| Crystal | Space group | Functional | Reflectance (450 nm) [%] | Reflectance (550 nm) [%] | Reflectance (633 nm) [%] | Reflectance (650 nm) [%] |
|---|---|---|---|---|---|---|
| La2NiC4 | Ibam, #72 | r2SCAN meta-GGA | 37 | 43 | 41 | 41 |
| ordered Hf0.5Ti0.5Si | Pmn21, #31 | r2SCAN meta-GGA | 45 | 48 | 51 | 52 |
| Sc2RhAs2 | P63/mmc, #194 | r2SCAN meta-GGA | 50 | 44 | 43 | 43 |
| Sc4Ni2Pd | R-3m, #166 | r2SCAN meta-GGA | 42 | 41 | 49 | 50 |
| PdPtZnGa | F-43m, #216 | r2SCAN meta-GGA | 34 | 52 | 70 | 73 |
| Ag7Au3Sn | P3m1 | r2SCAN meta-GGA | 60 | 78 | 81 | 82 |
| Th2Au3Zn | Imm2, #44 | r2SCAN meta-GGA | 47 | 66 | 64 | 63 |
| In4Se | I4/m | r2SCAN+rVV10 | 72 | 71 | 68 | 68 |
| LaSc2Cu6 | P6/mmm, #191 | r2SCAN meta-GGA | 46 | 50 | 71 | 72 |
| DyPd2Si2 | I4/mmm, #139 | r2SCAN meta-GGA | 42 | 51 | 59 | 59 |
| Ni2IrB | Cmcm, #63 | r2SCAN meta-GGA | 54 | 62 | 66 | 66 |
| Ba2Ni2Zn | Immm, #71 | r2SCAN meta-GGA | 50 | 51 | 52 | 53 |
| SrMnRuGe2 | I-4m2, #119 | r2SCAN meta-GGA | 45 | 46 | 46 | 45 |
| Ti2NbMo | Cmcm, #63 | r2SCAN meta-GGA | 52 | 55 | 61 | 63 |
| ZrNbAg2Ge4 | P4mm, #99 | r2SCAN meta-GGA | 54 | 59 | 59 | 60 |
| Ti3Al2 | R-3m, #166 | r2SCAN meta-GGA | 53 | 53 | 53 | 54 |